| Compound | System | Theory | Remark | C_Q (e²qQ/h) of ⁶⁷Zn [MHz] | Asymmetry parameter η of the electric field gradient tensor |
|---|---|---|---|---|---|
| amorphous InGaZnO4 | Zn atom (bonded to 3 O; to 4 O without the defect; 2.38 Å from the defect) at interstitial H (charge -1; as a hydroxyl; nearest metals Zn at 2.4 Å, Ga at 2.4 Å, Zn at 2.5 Å, In at 2.7 Å and In at 2.8 Å) | r2SCAN meta-GGA | such values missed their lab check; a learned potential made the glass; metals trap two of the electrons, and in HSE06 such forms are almost never as stable as charge +1 | 48.2 | 0.65 |